Q: What does detailed balance with unit sticking on rev-vdW-DF2 give for HBr_ads on molybdenum (110) (remark: this method missed its lab check on binding energies)?
A: The log10 k<sub>des</sub> (s⁻¹) at 200 °C is 9.6, the log10 k<sub>des</sub> (s⁻¹) at 300 °C is 10.5 and the log10 k<sub>des</sub> (s⁻¹) at 400 °C is 11.1.